Calculations on the gas-phase silylation SiBr4 + Si2Cl6 → SiBr3SiCl3 + SiBrCl3 with r²SCAN-D4//ωB97X-D3(BJ) (remark: not checked against measurements) yield an enthalpy barrier at 298 K with respect to the free reactants on the singlet potential energy surface of 318.7 kJ/mol.
With r²SCAN with a full core hole, we obtain for an O atom (neighbours Ga at 1.79 Å (which has 4 O), Zn at 1.91 Å (4 O), Zn at 1.94 Å (4 O)) in amorphous In-Ga-Zn oxide (In:Ga:Zn = 1:3:6) (defect-free, quenched sample 6, 1 eV broadening, energy scale calibrated to ZnO's measured peak) (remark: such values missed their lab check; a learned potential made the glass) a rising-edge energy at 0.25 Mb in the O K-edge absorption spectrum of 532.20 eV, an O K-edge XAS centroid (528–548 eV) of 538.67 eV and a photon energy hν of the single maximum in the O K-edge photoabsorption cross-section of 536.3 eV.
Calculations on an O vacancy with added 2 F near the interface of SiO2 on Si(001) (model 3) (0.3 Å into the Si from interface 1) with HISS (remark: one site in one model; includes a wider rearrangement of the stack; not checked against measurements) yield an energy change on passivation, with atoms exchanged with F2 molecules and the Fermi level at the centre of the silicon band gap (negative if energy is released) of -8.41 eV and a passivation reaction energy (negative if exothermic) from 2 HF, releasing H2 (Fermi level at mid-gap of Si) of -2.33 eV.
With r²SCAN on HSE06 geometries, we obtain for a Be-on-Al substitution paired with a vacant Al site in w-AlN (charge -1, spin 3/2, about Cs symmetry, nucleus: Al with 4 N at 1.87 to 1.91 Å, 1.87 Å from the atom with the most spin, mean of 2 alike) (remark: a state with opposed spins is lower; the ground state is unsure) a site spin magnetisation (Voronoi-cell integration) of -0.001 electrons.
With rev-vdW-DF2 on r²SCAN+rVV10 geometries, we obtain for one H2O molecule in Nb2O5 glass (at one cell's bottleneck, centred 1.93 Å from the nearest atom of the undisturbed glass, closest contact H to O 1.69 Å) (remark: not checked against measurements; a learned potential made the glass; for the intact gas, which may also react with the glass) an energy barrier for permeation from the gas phase to the highest saddle point on the most favourable path through the glass of 0.22 eV and a bottleneck energy of the easiest diffusion path through the glass, relative to the most stable site of 1.33 eV.
With r²SCAN+rVV10, we obtain for a free-standing (101) film of 6 cation layers cut from tetragonal (P42/nmc) Hf0.5Zr0.5O2 (indexed on a 3.6 × 3.6 × 5.2 Å cell, Hf and Zr in alternate planes, bare, doped with 1 La for Hf and 1 F for O per 45 Å² cell, dopants in the outermost cation layer) (remark: not checked against measurements; the doped film is only metastable) a solution energy of La taking up hexagonal La2O3 and HF and giving off monoclinic HfO2 and H2O of -2.993 eV per La and a doping-induced change in the vacuum level difference (dopant-side surface minus opposite surface) of -0.46 eV.
Calculations on the reaction NH2(surface) + 1/2 Cl2(g) → Cl(surface) + 1/2 N2(g) + H2(g) on Cl-substituted GaN(0001) (8.6 NH2 replaced per nm², top Ga initially 75% NH2-capped and 25% NH3-capped) (1.05 nm² cell) with HSE06//r²SCAN+rVV10 (remark: not checked against measurements; the polar slab has an unscreened field) yield a mean reaction energy between zero coverage and this coverage of -0.69 eV.
Calculations on the reaction SiCl3* → SiCl2* + Cl* (further dissociation; following Si2Cl6 → SiCl3* + SiCl3*; the grafted Si is bonded to one N of the surface; SiCl3 = trichlorosilyl) on uncovered β-Si3N4(0001) (1.50 nm² cell) with ωB97M-V//r²SCAN+rVV10 (remark: not checked against measurements; the starting surface has a lower form) yield an activation energy Ea of 0.65 eV.